Calculated properties

| formula | symmetry | system | method | remark | result |
|---|---|---|---|---|---|
| Co5Al3 | #156 | - | hybrid DFT (HSE06) | - | calculated bandgap energy 0.00 eV |
| CaMnPH | P63mc | - | MACE-MPA-0 (machine-learned potential) | not the ground state | lowest ω_opt(Γ) (< 0 if imaginary) 82.55 1/cm |
| Zr2GaB | R-3m | +1% biaxial strain in the (11-20) plane | SevenNet-l3i5 (machine-learned potential) | - | atomic volume 18.1 Å³ per atom |
| lapieite (CuNiSbS3) | - | - | SG4 | - | calculated bandgap energy 0.30 eV |